First-principles data

DFT-r2SCAN predicts that a Fe interstitial defect in MgO (+2 charge state with 4 unpaired e⁻) has a Fe-O bond length (2 nearest O atoms) of 1.79 Å, a d(Fe–O) for the 3rd–4th nearest O atoms of 2.12 Å and a Fe-Mg bond length (2 nearest Mg atoms) of 2.18 Å.
DFT-PBEsol predicts that Fe on Ga's site in beta-Ga2O3 (space group C2/m) (octahedral Ga site, neutral, 5 unpaired electrons) has a d(Fe–O) for the 5th–6th nearest O atoms of 2.14 Å and a Fe–O stretching force constant for the 5th to 6th nearest O atoms of 0.8 eV/Å².
DFT-PBEsol predicts that a Fe interstitial defect in c-In₂O₃ (+2 charge state with 4 unpaired e⁻) has a Fe-O bond length (3 nearest O atoms) of 1.90 Å and a minimum iron–indium separation r_min of 2.49 Å.
DFT-HSE06 gives substitutional Fe on the Zn site in rhombohedral ZnInGaO₄ (space group R3m) (ordered approximant, q = +2 defect with 4 unpaired e⁻) (remark: its small supercell probably lowers the symmetry) a Fe–O distance (5th nearest O atom) of 2.07 Å and a bond-stretching force constant k between Fe and its 5th closest O atom of 2.0 eV/Å².